wurtzite AlN in P63mc, Co on Al's site, charge 0, spin 2, about Cs symmetry, nucleus: Al with 4 N at 1.89 to 1.90 Å, 3.11 Å from the atom with the most spin, mean of 2 alike / hybrid DFT (HSE06) / N↑ − N↓ in the atom's Voronoi cell: 0.011 electrons / s-orbital spin population in the atom's PAW sphere: 0.002 electrons / p contribution to the site's PAW-sphere spin magnetisation: 0.003 electrons / d-orbital spin population in the atom's PAW sphere: 0.003 electrons
InP, defect pair of an oxygen-on-phosphorus substitution and an indium-site vacancy, charge -1, spin 1/2, about Cs symmetry, nucleus: In with 4 P at 2.53 to 2.60 Å, 6.36 Å from the atom with the most spin, mean of 2 alike / hybrid DFT (HSE06) / N↑ − N↓ in the atom's Voronoi cell: 0.007 electrons / s-orbital spin population in the atom's PAW sphere: 0.002 electrons / p contribution to the site's PAW-sphere spin magnetisation: 0.006 electrons / d-orbital spin population in the atom's PAW sphere: 0.001 electrons
Ge, defect pair of sulfur on a lattice site and a germanium vacancy, at the measured lattice, charge -1, spin 1/2, about Cs symmetry, nucleus: Ge with 4 Ge at 2.45 to 2.46 Å, 4.33 Å from the atom with the most spin, mean of 2 alike / r2SCAN on HSE06 geometries (remark: probably depends on the cell's size; sensitive to the k-mesh) / N↑ − N↓ in the atom's Voronoi cell: 0.017 electrons
rutile SnO2, defect pair of a nitrogen-on-oxygen substitution and an antimony-on-tin substitution, charge +1, spin 1/2, about Cs symmetry, nucleus: Sn with 5 O at 2.02 to 2.07 Å and 1 N at 2.14 Å, 2.14 Å from the atom with the most spin / DD-PBE0 on HSE06 geometries / N↑ − N↓ in the atom's Voronoi cell: -0.005 electrons
HfZrO4 in Pc, Ti on Hf's site next to Y on Hf's site, polar orthorhombic phase, Hf and Zr in alternate (001) planes, charge 0, spin 1/2, about C1 symmetry, nucleus: Zr with 7 O at 2.03 to 2.29 Å, 2.27 Å from the atom with the most spin / PBEsol on HSE06 geometries (remark: a lower, rearranged state exists) / N↑ − N↓ in the atom's Voronoi cell: -0.004 electrons
MgO, palladium-on-magnesium substitution, charge +1, spin 1/2, about D4h symmetry, nucleus: Pd with 6 O at 2.05 to 2.21 Å, part of the defect and with the most spin / DD-PBE0 on HSE06 geometries / N↑ − N↓ in the atom's Voronoi cell: 0.632 electrons
monoclinic HfO2, defect pair of a fluorine-on-oxygen substitution and an yttrium-on-hafnium substitution, charge -1, spin 1/2, on the O site with 3 Hf at a mean 2.08 Å, about C1 symmetry, nucleus: Hf with 7 O at 2.05 to 2.24 Å, 3.37 Å from the atom with the most spin / DD-PBE0 on HSE06 geometries / N↑ − N↓ in the atom's Voronoi cell: 0.029 electrons
GaAs, defect pair of an oxygen-on-arsenic substitution and a silicon-on-arsenic substitution, charge -1, spin 1/2, about C1 symmetry, nucleus: Ga with 4 As at 2.45 to 2.46 Å, 4.05 Å from the atom with the most spin, the lower in isotropic coupling's size of 2 such / hybrid DFT (HSE06) (remark: this charge is never the stable one) / N↑ − N↓ in the atom's Voronoi cell: 0.025 electrons / s-orbital spin population in the atom's PAW sphere: 0.008 electrons / p contribution to the site's PAW-sphere spin magnetisation: 0.011 electrons / d-orbital spin population in the atom's PAW sphere: 0.003 electrons